With DFT (PBE), we obtain for Ni3Cu3Sn2 (R-3m) a N(E) within ~0.2 eV of EF of 0.436 states/eV per atom.

With DFT (PBEsol), we obtain for C4 Hf2 W1 Zr1 (C2/m, No. 12) (-0.5% biaxial strain in the (100) plane) a N(E) within ~0.2 eV of EF of 0.291 states/eV per atom, an E_strain of 1.117 meV/atom and a direction-averaged in-plane stress σip (positive for tension) of -2.899 GPa.